First-principles data

## hexagonal Ga3Pt2Sc3 in P-62m
MACE-MPA-0 (machine-learned potential) results
shear modulus (Hill average): 37.58 GPa
Young's modulus (Hill average): 98.62 GPa
elastic constant C11: 145.2 GPa
elastic constant C12: 82.93 GPa
elastic constant C13: 68.34 GPa
elastic constant C33: 91.38 GPa

## tetragonal Zn2Ni4La (101) surface in I4/mmm, 11.7 Å thick
HSE06 results
density of states within about 0.2 eV of the Fermi level: 0.335 states/eV per atom